alpha-quartz SiO₂, C in an interstitial position (Cᵢ), charge state -1, C1 symmetry by RPBE at r2SCAN's lattice -> length of the defect's C-O bond 1.347 Å
HfO₂ (Pca2₁), C-Sc pair (C_O–Sc_Hf), net charge -1, oxygen site of coordination number 3, defect symmetry C1 by PBEsol at r2SCAN's lattice (remark: the structure may be metastable in r2SCAN) -> length of the defect's C-O bond 1.517 Å